Calculated properties

r2SCAN run on La2Pd4CuP3 (space group P-4m2) finished: unscreened plasma energy of free electrons = 3.50 eV, least unscreened plasma energy over polarisations = 1.96 eV, lowest plasmon = 13.81 eV, sunlight absorbed by an opaque piece = 50 %, daylight through a 10 nm film = 35 %, width of hyperbolic range = 0.00 eV
r2SCAN run on Rh2GeAs (space group P21/m) finished: unscreened plasma energy of free electrons = 3.55 eV, least unscreened plasma energy over polarisations = 2.24 eV, lowest plasmon = 20.20 eV, sunlight absorbed by an opaque piece = 50 %, daylight through a 10 nm film = 19 %, width of hyperbolic range = 0.00 eV
r2SCAN+rVV10 run on ordered Ba0.5Sr0.5Bi2 (space group Pm) finished: unscreened plasma energy of free electrons = 1.70 eV, least unscreened plasma energy over polarisations = 0.93 eV, lowest plasmon = 11.12 eV, sunlight absorbed by an opaque piece = 49 %, daylight through a 10 nm film = 23 %, width of hyperbolic range = 0.00 eV
r2SCAN run on MgRhZn2 (space group I4/mmm) finished: unscreened plasma energy of free electrons = 5.75 eV, least unscreened plasma energy over polarisations = 5.54 eV, lowest plasmon = 14.84 eV, plasmonic quality −ε1/ε2 at 633 nm = 0.39, sunlight absorbed by an opaque piece = 43 %, daylight through a 10 nm film = 37 %
r2SCAN run on Y4AuZn2Al (space group R-3m) finished: unscreened plasma energy of free electrons = 3.67 eV, least unscreened plasma energy over polarisations = 3.40 eV, lowest plasmon = 12.59 eV, sunlight absorbed by an opaque piece = 46 %, daylight through a 10 nm film = 26 %, width of hyperbolic range = 0.00 eV
r2SCAN run on TaAu3 (space group P4/mmm) finished: unscreened plasma energy of free electrons = 6.53 eV, least unscreened plasma energy over polarisations = 5.15 eV, lowest plasmon = 11.76 eV, plasmonic quality −ε1/ε2 at 633 nm = 0.57, sunlight absorbed by an opaque piece = 34 %, daylight through a 10 nm film = 31 %
r2SCAN run on YIrGa2 (space group Cmcm) finished: unscreened plasma energy of free electrons = 4.69 eV, least unscreened plasma energy over polarisations = 4.15 eV, lowest plasmon = 14.83 eV, sunlight absorbed by an opaque piece = 44 %, daylight through a 10 nm film = 28 %, width of hyperbolic range = 0.00 eV
r2SCAN run on SrAu4Sb (space group F-43m) finished: unscreened plasma energy of free electrons = 3.52 eV, lowest plasmon = 9.63 eV, interband onset = 0.53 eV, plasmonic quality −ε1/ε2 at 633 nm = 0.00, sunlight absorbed by an opaque piece = 46 %, daylight through a 10 nm film = 24 %
r2SCAN run on Zr2VAlN (space group P4/mmm) finished: unscreened plasma energy of free electrons = 3.54 eV, least unscreened plasma energy over polarisations = 3.10 eV, lowest plasmon = 16.47 eV, sunlight absorbed by an opaque piece = 46 %, daylight through a 10 nm film = 22 %, width of hyperbolic range = 0.00 eV
r2SCAN run on TiCu2Zn (space group P4/mmm) finished: unscreened plasma energy of free electrons = 6.40 eV, least unscreened plasma energy over polarisations = 5.62 eV, lowest plasmon = 13.90 eV, plasmonic quality −ε1/ε2 at 633 nm = 0.29, sunlight absorbed by an opaque piece = 36 %, daylight through a 10 nm film = 37 %
r2SCAN run on Pd8In2Bi (space group P4/mmm) finished: unscreened plasma energy of free electrons = 4.19 eV, plasmonic quality −ε1/ε2 at 633 nm = 0.50, sunlight absorbed by an opaque piece = 35 %, daylight through a 10 nm film = 22 %, width of hyperbolic range = 0.00 eV, mean interband ε2 from 800 to 2500 nm = 44
r2SCAN+rVV10 run on Cs3Ag2Br7 (space group I4/mmm) finished: unscreened plasma energy of free electrons = 2.29 eV, least unscreened plasma energy over polarisations = 0.23 eV, lowest plasmon = 1.68 eV, width of clear window above plasmon = 0.00 eV, sunlight absorbed by an opaque piece = 70 %, daylight through a 10 nm film = 91 %